Simulation summary

α-cristobalite SiO2(101) with 4.9 Si-H per nm², etch step (*O)3SiH + HF(g) + HF(g) → (*O)3SiF + HF(g) + H2(g) (HF replacing H, with a second HF as the proton's relay), A_cell = 1.63 nm² by HSE06-D3(BJ)//r2SCAN+rVV10 (remark: r2SCAN+rVV10 missed its lab check on barriers) -> intrinsic activation barrier (referenced to the adsorbed reactants) 1.57 eV, relative TS energy (separated reactants = 0) 0.91 eV, reverse barrier from the adsorbed products 2.55 eV
hydrogen-terminated Si(110) surface, reaction Si2H6(g) + H* → SiH3* + SiH4(g) (exchange with a surface group; the molecule's Si atom gives one of its own H atoms to the leaving group, and takes the surface's) at a surface Si atom, in-plane supercell area 1.25 nm² by HSE06-D3(BJ)//r2SCAN+rVV10 (remark: not checked against measurements) -> transition-state energy relative to the adsorbed state 1.80 eV, saddle-point energy relative to the separated reactants 1.46 eV, reverse barrier from the adsorbed products 1.99 eV, overall reaction barrier, maximum energy rise from any state to a subsequent state, including product desorption 1.80 eV
otherwise clean Si(001)-(2×1) surface, reaction H* + H* → H2(g) (recombinative desorption) at the two atoms of one dimer (Si-H and Ge-H), in-plane supercell area 2.36 nm² by RPBE//r2SCAN+rVV10 (remark: r2SCAN+rVV10 missed its lab check on barriers; a higher saddle may lie on the way; other bonds change too; the surface rearranged as it relaxed) -> energy barrier 1.83 eV, reverse barrier from the adsorbed products 0.64 eV
β-Si3N4(0001) with 6.0 OH and 6.0 NH per nm², etch step (*N)2(*NH)SiF + HF(g) + H2O(g) → (*N)2SiF2···*NH2 + H2O(g) (HF adding across the Si-N back bond (to *NH), with H2O as the proton's relay), 1.50 nm² cell by rev-vdW-DF2//r2SCAN+rVV10 (remark: r2SCAN+rVV10 missed its lab check on barriers; a higher saddle may lie on the way; a lower path may exist; the surface is metastable, as it has a lower form) -> intrinsic activation barrier (referenced to the adsorbed reactants) 1.68 eV, relative TS energy (separated reactants = 0) 0.56 eV, reverse barrier from the adsorbed products 0.70 eV